Simulation summary

1. Sn2BaGeBr8 (P2/m): r2SCAN+rVV10 shifted to the HSE06 gap static refractive index n(0) 2.24, clamped-ion dielectric permittivity ε(∞) 5.02, refractive index at 589 nm 2.43, long-wavelength birefringence 0.062, refractive-index anisotropy at 589 nm 0.128, direct optical absorption onset E_onset at 1 μm⁻¹ 2.83 eV
2. IrAg2BaF8 (P2/m): r2SCAN DOS effective mass md* of the conduction band 14 m_0, NC (300 K) 1.3e+21 per cm³, spacing of the two lowest conduction bands in the spin channel of the CBM 2.36 eV, mh 4.1 m_0, density of states effective mass of holes 6.8 m_0, hole effective density of states (Nv) at 300 K 4.5e+20 per cm³
3. AuPd5Y2 (I4/mmm): r2SCAN resistivity–mean free path product along the worst axis 23.6 ×10⁻¹⁶ Ω m²
4. WTiZnO6 (P-31c): r2SCAN average QTAIM atomic volume of Zn 9.2 Å^3, average QTAIM atomic volume of Ti 6.8 Å^3, average QTAIM atomic volume of W 8.6 Å^3, average QTAIM atomic volume of O 12.2 Å^3